Formula	Case	Method	Remark	net Bader charge of the aluminum atom in the ground state [e]	Bader charge of Al with the core hole (hole charge included) [e]	Increase in the adsorbate's Bader electron population with the core hole (an overestimate of the charge transfer)
bare amorphous Al2O3	Al atom (bonded to 3 Cl, and to 2 O of the surface) of intact adsorbed AlCl3, coverage 0.90 per nm²	r2SCAN on r2SCAN+rVV10 geometries	one small patch, and a learned potential made the glass; partly dissociated, with a bond stretched by over 18%; a bond of the surface opens	2.43	2.65	0.27